Compound  Space group  Method  Result
RbAgPaTe3  P21/m  HSE06 hybrid DFT  theoretical band-gap energy 1.43 eV
TaBaN2  Cmce, orthorhombic  r²SCAN+SOC  energy separation of the spin-split valence bands 0.00 meV; valence-band linear Rashba/Dresselhaus spin-splitting coefficient 0.00 eV Å; conduction-band spin splitting 0.00 meV; conduction band spin splitting parameter α_c 0.00 eV Å
C17H17BrO3  P-1, triclinic  r²SCAN+rVV10  hole effective mass along a direction 6° from [110] 4.1 mₑ; hole effective mass along a direction 11° from [1−10] 7.9 mₑ
Al4Ga3MgLa2  P-4m2, tetragonal  r2SCAN meta-GGA  theoretical band-gap energy 0.00 eV
GaMnCrMo  F-43m, cubic  r2SCAN meta-GGA  Mo-4d N(E_F) per eV per Mo atom 1.01; Cr-3d N(E_F) per eV per Cr atom 0.96; Mn-3d N(E_F) per eV per Mn atom 0.87; Ga-4s N(E_F) per eV per Ga atom 0.031; Ga-4p N(E_F) per eV per Ga atom 0.39
ZrLaTe3  C2/m, monoclinic  r²SCAN+rVV10  closest Zr–Te contact distance 2.90 Å; closest La–Te contact distance 3.15 Å
Ga2AgSr  R-3m, rhombohedral  r2SCAN meta-GGA  V/N 24.0 Å³/atom
Ga4InMg2  P1, triclinic  r2SCAN meta-GGA  average QTAIM charge of Mg 1.50 e; average QTAIM charge of In -0.34 e; average QTAIM charge of Ga -0.66 e